First-principles data

## dissociation of gaseous Mo(C2H4)(CO)3 into Mo(C2H4)(CO)2 and CO
B2GP-PLYP-D3(BJ)//ωB97X-D3(BJ) results
remark: not checked against measurements
bond dissociation energy at 0 K: 2.01 eV

## gas-phase dissociation Ge(allyl)Cl3 → GeCl3 + allyl
ωB97M-V//ωB97X-D3(BJ) results
remark: not checked against measurements
bond dissociation energy at 0 K: 2.66 eV

## removal of one oxygen atom from an isolated CoOF molecule to leave CoF
ωB97M-V//ωB97X-D3(BJ) results
remark: not checked against measurements; unsure, as CCSD(T) disagrees; a ground state's spin is unsure; spin-contaminated
bond dissociation energy at 0 K: 4.11 eV

## the gas-phase dissociation Rh(C5Me5)(cod) → Rh(C5Me5) + cod, cod: 1,5-cyclooctadiene
r²SCAN-D4//ωB97X-D3(BJ) results
remark: not checked against measurements
bond dissociation energy at 0 K: 4.06 eV